Computed values

| Compound | Symmetry | System | Method | Net spin moment of the cell [μB] | Largest spin moment on one atom [μB] |
|---|---|---|---|---|---|
| SrNi2TeO6 | R3 | neutral Cu interstitial, 40-atom cell | DFT-r2SCAN | 1 | 1.616 |